crystal & symmetry & functional & calculated electronic band gap [eV] \\
\hline
RhMnCsAs$_2$ & No. 119 & HSE06 & 0.00 \\